ZnSnAsP (I212121) | r2SCAN (remark: no self-trapped carrier was found) | hole self-trapping energy: 0.00 eV
ZnAs2 (zinc diarsenide) (P43212) | r2SCAN (remark: no self-trapped carrier was found) | hole self-trapping energy: 0.00 eV
Sr2Sc2O5 (Ima2) | r2SCAN+rVV10 | hole self-trapping energy: 0.412 eV | depth of the self-trapped hole's level: 1.45 eV
CuAu-ordered Ga0.5Al0.5As | r2SCAN (remark: no self-trapped carrier was found) | hole self-trapping energy: 0.00 eV
AlSiCN (Pmc21) | r2SCAN (remark: no self-trapped carrier was found) | hole self-trapping energy: 0.00 eV
Mg2CdS3 (Fdd2) | r2SCAN+rVV10 (remark: no self-trapped carrier was found) | hole self-trapping energy: 0.00 eV
Hg3BeSe4 (I-42m) | r2SCAN+rVV10 (remark: no self-trapped carrier was found) | hole self-trapping energy: 0.00 eV
LaZnPO (P4/nmm) | r2SCAN (remark: no self-trapped carrier was found) | hole self-trapping energy: 0.00 eV
LiGeSbSe3 (P3m1) | r2SCAN+rVV10 (remark: no self-trapped carrier was found) | hole self-trapping energy: 0.00 eV
ordered CuGa0.5Al0.5SeS (C2) | r2SCAN (remark: no self-trapped carrier was found) | hole self-trapping energy: 0.00 eV
Ca2BiO2(AsO4) (Cmc21) | r2SCAN | hole self-trapping energy: 0.53 eV | depth of the self-trapped hole's level: 1.24 eV
ordered Mg0.125Zn0.875O (P3m1) | r2SCAN (remark: no self-trapped carrier was found) | hole self-trapping energy: 0.00 eV